At the DFT-PBEsol level, the (010) surface of ZrTi2Nb6 (C2/m) (6.9 Å film) shows a density of states within about 0.2 eV of the Fermi energy of 1.378 states/eV per atom. According to DFT-PBEsol, the Pt4Cu3Al3(11-20) surface (P3m1, #156) (film 6.2 angstroms in thickness) (remark: doubtful) has a density of states within about 0.2 eV of the Fermi energy of 0.424 states/eV per atom. At the DFT-PBEsol level, a (100) film of BaAg2Ge2 (about 9 Å thick, with gold in place of the outermost silver) (remark: doubtful) shows a density of states within about 0.2 eV of the Fermi energy of 0.540 states/eV per atom. According to DFT (LDA), the YAgAl(11-20) surface (P-6m2, #187) (film 11.4 angstroms in thickness) (remark: doubtful: the cells may differ in a second way, such as a distortion that only some of them made, so their differences needn't come from the stated change) has a density of states within about 0.2 eV of the Fermi energy of 0.777 states/eV per atom. According to MVS, the Hf4SiP(101) surface (P4/mcc, #124) (film 4.0 angstroms in thickness) has a density of states within about 0.2 eV of the Fermi energy of 0.568 states/eV per atom. According to BEEF-vdW, W2C (P-31m) has a density of states within about 0.2 eV of the Fermi energy of 0.580 states/eV per atom. According to vdW-DF3-opt1, the HfNb2VN4(11-20) surface (P3m1, #156) (film 4.4 angstroms in thickness) has a density of states within about 0.2 eV of the Fermi energy of 0.686 states/eV per atom. At the DFT-r2SCAN level, the PdCo2NiGe2(11-20) surface (P3m1, #156) (film 4.0 angstroms in thickness) shows a density of states within about 0.2 eV of the Fermi energy of 0.530 states/eV per atom, a spin polarization near EF of -18.87 % and a maximum atom-resolved spin moment of 1.868 μ_B. At the DFT-r2SCAN level, Pd3AsSe (C2/m) shows a density of states within about 0.2 eV of the Fermi energy of 0.556 states/eV per atom, a GH of 22.64 GPa, a Hill Young's modulus EH of 62.85 GPa, a Poisson's ratio (Voigt–Reuss–Hill average) of 0.388, a longitudinal sound velocity vl (polycrystalline) of 3.756 km/s and an isotropic aggregate VS of 1.606 km/s. At the DFT-r2SCAN level, the CaPtSn(10-10) surface (P-62m, #189) (film 6.4 angstroms in thickness) shows a density of states within about 0.2 eV of the Fermi energy of 0.430 states/eV per atom. According to DFT-HSE06, HfTiCu (P4/nmm, #129) has a density of states within about 0.2 eV of the Fermi energy of 0.366 states/eV per atom. At the DFT-r2SCAN level, the (001) surface of MgYPd (Pnma) (8.6 Å film) shows a density of states within about 0.2 eV of the Fermi energy of 0.787 states/eV per atom. According to DFT-PBEsol, La3AuAg3 (Imm2, #44) has a density of states within about 0.2 eV of the Fermi energy of 0.905 states/eV per atom, a GH of 17.59 GPa, a Hill Young's modulus EH of 47.60 GPa, a Poisson's ratio (Voigt–Reuss–Hill average) of 0.353, a longitudinal sound velocity vl (polycrystalline) of 2.981 km/s and an isotropic aggregate VS of 1.422 km/s. At the DFT-HSE06 level, the Ta3W2Mo(100) surface (P2/m, #10) (film 8.4 angstroms in thickness) shows a density of states within about 0.2 eV of the Fermi energy of 0.670 states/eV per atom. At the DFT-r2SCAN level, the (010) surface of BaTeSe (Imm2) (11.0 Å film) shows a density of states within about 0.2 eV of the Fermi energy of 0.354 states/eV per atom. According to DFT-r2SCAN, the CrRu2(100) surface (C2/m, #12) (film 4.6 angstroms in thickness) has a density of states within about 0.2 eV of the Fermi energy of 1.170 states/eV per atom. According to DFT-r2SCAN, the BaSr4Ca8(110) surface (C2/m, #12) (film 15.5 angstroms in thickness) has a density of states within about 0.2 eV of the Fermi energy of 1.256 states/eV per atom. According to DFT-HSE06, the VRh2(100) surface (Pnma, #62) (film 10.3 angstroms in thickness) has a density of states within about 0.2 eV of the Fermi energy of 0.558 states/eV per atom. At the DFT-PBEsol level, a (100) film of Fe4Pt2Pd2Ni (about 11 Å thick (on the ordered crystal's own axes)) shows a density of states within about 0.2 eV of the Fermi energy of 0.842 states/eV per atom, a spin polarization near EF of -59.42 % and a maximum atom-resolved spin moment of 3.044 μ_B. According to vdW-DF-cx, the SrPdIn(001) surface (Pnma, #62) (film 16.9 angstroms in thickness) has a density of states within about 0.2 eV of the Fermi energy of 0.579 states/eV per atom. According to DFT-HSE06, alpha-neptunium has a density of states within about 0.2 eV of the Fermi energy of 1.151 states/eV per atom. At the DFT-r2SCAN level, the SrPdAuAs2(100) surface (P4/nmm, #129) (film 4.5 angstroms in thickness) (remark: doubtful) shows a density of states within about 0.2 eV of the Fermi energy of 0.353 states/eV per atom. According to HSE03, a (110) film of MgMnAu2 (about 9 Å thick, with zinc in place of the outermost magnesium) (remark: doubtful) has a density of states within about 0.2 eV of the Fermi energy of 0.340 states/eV per atom and a spin polarization near EF of -14.80 %. At the r2SCAN+SOC level, Pd2Cu7 (P-31m) shows a density of states within about 0.2 eV of the Fermi energy of 0.345 states/eV per atom.